La2Pt4GaAl3 (space group P-4m2), neutral missing Al atom (v(Al)) (5-fold site), 40-atom cell, from the pure elements by PBEsol (remark: doubtful) → formation energy 2.32 eV
CoNi2Zn (space group R-3m), (11-20) surface, 3.8 Å film by PBEsol → work function 4.35 eV
D022 NbPd3, Sr dopant on a Nb site (Sr(Nb)), 1 in 9 by PBEsol → density of states within about 0.4 eV of the Fermi level 0.491 states/eV per atom
HfPtPb, thin film exposing the (110) face, about 11 Å thick, with Si for the outermost Pb by PBEsol → work function 4.09 eV
ordered NbW0.5Mo0.5, thin film exposing the (110) face, about 9 Å thick, with Ta for the outermost Mo by LDA → density of states within about 0.2 eV of the Fermi level 0.895 states/eV per atom
rutile (titanium dioxide), (1 1 0) surface plane, 13.0 Å film by r2SCAN → electron affinity 5.27 eV; vs expt.: TiO2 (rutile, P42/mnm): electron affinity 4 eV (single crystal, vacuum-reduced n-type, derived using Au work function 4.9 eV, Au Schottky barrier height)
ordered W0.8Mo0.2 (space group I4/m), vanadium dopant on a Mo site, 1 in 5 by r2SCAN → lattice constant a 7.064 Å, lattice constant c 3.159 Å, mean distance from the doped site to its 8 nearest neighbours 2.720 Å, change in volume per atom -0.614 %
WFePd6 (space group P4/mmm), Mn dopant on a Fe site (Mn(Fe)), 1 in 4 by r2SCAN → density of states within about 0.4 eV of the Fermi level 0.605 states/eV per atom, spin polarisation near the Fermi level -19.74 %, net spin moment of the cell 18.67 μB, largest spin moment on one atom 4.410 μB
MgPd8 (space group I4/mmm), (1 0 0) surface plane, 8.3 Å film by HSE06 (remark: doubtful: it includes the strain energy of another functional's geometry) → surface energy 1.58 J/m2
In2Te5 (diindium pentatelluride) (space group C2/m), 2D sheet, 4 layers by r²SCAN+D3(BJ)-ATM → cleavage energy 0.28 J/m2
HfTe2 (hafnium ditelluride) (space group C2/m) by LDA → density of states within about 0.4 eV of the Fermi level 0.271 states/eV per atom
Ni6Au2Cu2In5 (space group P3m1), Co dopant on a Ni site (Co(Ni)) (site 2 of 6), 1 in 18 by r2SCAN → density of states within about 0.4 eV of the Fermi level 0.545 states/eV per atom, spin polarisation near the Fermi level -4.39 %, net spin moment of the cell 1.943 μB, largest spin moment on one atom 1.838 μB
MgSc4Ag5 (space group P4/mmm), (110) surface, 9.4 Å film by HSEsol (remark: doubtful: it includes the strain energy of another functional's geometry) → surface energy 1.24 J/m2
Y6BiSe5 (space group C2/m), (0 1 0) surface plane, 6.1 Å film by HSE06 → calculated band gap 0.00 eV
B4CO4 (space group I-4), (1 1 0) surface plane, 4.0 Å film by HSE06 → calculated band gap 5.17 eV
FeAlGe (space group P4/nmm), Hg substituting for Al, 1 in 8 by PBEsol → density of states within about 0.4 eV of the Fermi level 0.653 states/eV per atom, spin polarisation near the Fermi level -15.50 %, net spin moment of the cell 1.931 μB, largest spin moment on one atom 0.529 μB